| compound | space group | case | functional | remark | result | observed |
|---|---|---|---|---|---|---|
| LuMnNO | P4/mmm | - | PBEsol | not the ground state | lowest Γ-point phonon frequency excluding acoustic modes (imaginary reported as negative) 140.8 cm-1 | - |
| La2Ag2SiGa | P3m1 | - | HSE06 | - | DOS within ~0.2 eV of E_F 0.540 states/eV per atom | - |
| Cu₂MgSiS₂Te₂ | Fmm2 | - | HSE06 | - | Γ-point frequency of the computational cell's topmost phonon branch 453.2 cm-1 | - |
| La₃InCu₄O₈ | R3̄m | - | HSE06+BSE | - | index of refraction at 589 nm (excitons included) 2.350 | - |
| YZnGa | P6₃mc | at 4 GPa | r2SCAN | without LO-TO splitting | highest phonon wavenumber at q = 0 (without LO–TO splitting) 231 cm-1 | - |
| Hg₂Mg₄SeTe₅ | P3m1 | +0.8% uniaxial strain along [11-20] | evGW@r2SCAN | - | calculated minimum direct band gap 0.841 eV | - |
| Al3P2As | I-4m2 | at 3 GPa | PBEsol | - | average volume per atom 20.5 Å³ per atom | - |
| B2Ga4As3Sb3 | P3m1 | - | LDA | - | E_f 0.20 eV per atom | - |
| PdCuZnAl | P4mm | - | HSE06 | doubtful: it includes the strain energy of another functional's geometry | E_f -0.55 eV per atom | - |
| ordered Ba₀.₅Sr₀.₅ZrO₃ | Imm2 | - | PBEsol | - | E_f -3.37 eV per atom | - |
| Mg4NiRh | Cmmm | - | r2SCAN | - | DOS within ~0.2 eV of E_F 0.362 states/eV per atom | - |
| La₃YBi₄ | Cmmm | +2.25% shear strain between [100] and [001] | vdW-DF-cx | - | DOS within ~0.2 eV of E_F 0.146 states/eV per atom; energy difference ΔE with respect to the unstrained lattice 3.456 meV atom⁻¹; shear stress component 1.408 GPa | - |
| ordered Ga₀.₂Al₀.₈Sb | I4̄m2 | - | HSE06 | - | calculated minimum direct band gap 1.485 eV | Ga0.2Al0.8Sb (alloy, F-43m): band gap 1.49 eV (300 K, cast ingot, p-type 8.6e17 to 2.8e18 cm-3, optical) |
| GaSeS | Pmna | - | HISS | - | calculated band gap 2.63 eV | - |
| AlHI | Immm | on the lattice of InHI | evGW0@PBEsol | - | calculated band gap 2.31 eV | - |
| Zn₆SSe₂Te₃ | P3m1 | - | PBEsol | without LO-TO splitting | highest phonon wavenumber at q = 0 (without LO–TO splitting) 309 cm-1 | - |
| RhNiAl2 | Pmma | - | optB86b-vdW | - | E_f -0.85 eV per atom | - |
| GeSiC | Imm2 | +1.5% uniaxial strain along [100] | vdW-DF3-opt2 | - | DOS within ~0.2 eV of E_F 0.051 states/eV per atom; energy difference ΔE with respect to the unstrained lattice 2.168 meV atom⁻¹; uniaxial stress (tension positive) 3.430 GPa | - |
| ordered Ba₀.₅Sr₀.₅Te | R3m | - | r2SCAN | - | calculated density 4.872 g/cm^3; avg. NN distance r_NN 3.404 angstrom; a-axis lattice constant 4.766 angstrom; c 24.95 angstrom; avg. NN distance at the Sr site (6 neighbors) 3.377 angstrom | - |
| La4C4S3O | Cm | - | LDA | doubtful: it includes the strain energy of another functional's geometry | E_f -1.26 eV per atom | - |
| Ba2Tl2O5 | Ima2 | - | r2SCAN | - | a-axis lattice constant 17.20 angstrom; unit-cell parameter b 6.283 angstrom; c 6.073 angstrom; calculated density 7.724 g/cm^3; avg. NN distance r_NN 2.269 angstrom; shortest Ba–X distance (X in the first shell) 2.650 angstrom | - |
| Sr2Ca2Mg2P2BiSb | Cm | - | CAM-B3LYP+SOC | - | average volume per atom 29.1 Å³ per atom | - |
| InMnVCl₆ | P312 | - | PBEsol | - | B_0 19 GPa | - |
| SnSiSe₃ | P2₁/c | - | r2SCAN+rVV10 | - | E_f -0.48 eV per atom | - |